Compound, Space group, Case, Method, Volume [Å³ per atom]
ordered AlP0.5Sb0.5, R3m, under 1 GPa pressure, DFT (r2SCAN), 24.4
ordered Ta1.5Nb0.5Mo, P4/mmm, -, DFT (r2SCAN), 17.1